Computed values

Compound & Space group & Case & Theory & Result \\
\hline
Pb$_{5}$S$_{2}$Te$_{3}$ & R-3m & - & r2SCAN & lattice constant a 4.461 Å; lattice constant c 54.53 Å \\
pyrite-type ZnO$_{2}$ & - & Na on the Zn site, 1 in 16 & r2SCAN & lattice constant a 4.885 Å; mean distance from the doped site to its 6 nearest neighbours 2.250 Å; change in volume per atom 0.760 % \\
Ga$_{7}$AlAs$_{8}$ & P3m1 & Se on the As site (site 7 of 8), 12.5% Se & r2SCAN & lattice constant a 4.044 Å; lattice constant c 26.22 Å; mean distance from the doped site to its 4 nearest neighbours 2.505 Å; change in volume per atom 1.960 % \\
Ba$_{2}$MgSbO$_{6}$ & Fm-3m & Mn on the Sb site, 1 in 4 & r2SCAN & lattice constant a 8.140 Å; mean distance from the doped site to its 6 nearest neighbours 1.869 Å; change in volume per atom -1.964 % \\